First-principles data

formula	symmetry	case	functional	median speed of heat-carrying phonons along the lowest-κ direction [km/s]	median lifetime of the phonons responsible for heat conduction along the hardest heat-flow direction [ps]
C2K2Pt	P-3m1, No. 164	T = 600 K	r²SCAN	1.3	6.6